First-principles data

| formula | space group | theory | remark | ΔE$_{mix}$ vs. P42/mnm TiS$_2$ and P42/mnm VS$_2$ [meV/atom] |
|---|---|---|---|---|
| titanium vanadium sulfide Ti$_3$VS$_8$ | Immm, No. 71 | MACE-MPA-0 (machine-learned potential) | doubtful: the cell and its end members may not have kept one structure | 14.40 |